First-principles data

monoclinic ordered Ge0.5Si0.5O2 (C2) (-3% [001] uniaxial strain) was studied in MACE-MPA-0 (machine-learned potential), where its E(ε) − E(0) equals 2.072 meV atom⁻¹ and its uniaxial stress σ (positive in tension) equals -1.361 GPa.

Within DFT-PBEsol, InOF (Fddd) (+4.5% shear strain between [100] and [010]) is found to have an E(ε) − E(0) of 5.728 meV atom⁻¹ and a shear stress of 3.236 GPa.

Nb3ZrO8 (I-42m) (+1.5% biaxial strain in the (110) plane) was studied in MACE-MPA-0 (machine-learned potential) (remark: doubtful: the cells may differ in a second way, such as a distortion that only some of them made, so their differences needn't come from the stated change), where its E(ε) − E(0) equals -6.188 meV atom⁻¹ and its mean biaxial stress (tension positive) equals -2.118 GPa.

Within DFT-PBEsol, monoclinic RbSO2F (P2_1/m) (+2% (001) biaxial strain, out-of-plane dimension fixed) is found to have an E(ε) − E(0) of 1.186 meV atom⁻¹ and a mean biaxial stress (tension positive) of 0.828 GPa.

Within CHGNet 0.3.0 (machine-learned potential), TiO2(B) (C2/m) (+3.6% [001] uniaxial strain) is found to have an E(ε) − E(0) of 6.820 meV atom⁻¹ and a uniaxial stress σ (positive in tension) of 4.721 GPa.

Te-I (-1.6% (0001) biaxial strain) was studied in PET-MAD-S 1.6+D3(BJ) (machine-learned potential), where its E(ε) − E(0) equals 1.045 meV atom⁻¹ and its mean biaxial stress (tension positive) equals -0.296 GPa.

Within DFT-PBEsol, Hf2TiSiO8 (I-4m2) (+3.6% shear strain between [110] and [001]) is found to have an E(ε) − E(0) of 2.719 meV atom⁻¹ and a shear stress of 2.131 GPa.

Within DFT-PBEsol, an ultrathin sheet of ordered Sn0.5Ge0.5Bi2Se4 (biaxial in-plane strain ε = +1.2%) is found to have an E(ε) − E(0) of 1.944 meV atom⁻¹ and an average in-plane stress (tensile positive) of 1.327 N/m.

rhombohedral Sr2NCl (R-3m) (-4.5% (0001) biaxial strain) was studied in DFT-PBE, where its E(ε) − E(0) equals 35.78 meV atom⁻¹ and its mean biaxial stress (tension positive) equals -5.597 GPa.

Within PET-MAD-S 1.6 (machine-learned potential), monoclinic ordered Hf0.5Zr0.25Ti0.25O2 (P2) (+2% (001) biaxial strain) is found to have an E(ε) − E(0) of 8.795 meV atom⁻¹ and a mean biaxial stress (tension positive) of 5.288 GPa.

Pd5Hg (P3m1) (+1% biaxial strain in the (11-20) plane, other dimensions held) was studied in DFT-PBE, where its E(ε) − E(0) equals 3.248 meV atom⁻¹ and its mean biaxial stress (tension positive) equals 3.026 GPa.

cubic SnBaO3 (-0.75% [110] uniaxial strain) was studied in PBE+rVV10L, where its E(ε) − E(0) equals 0.655 meV atom⁻¹ and its uniaxial stress σ (positive in tension) equals -1.762 GPa.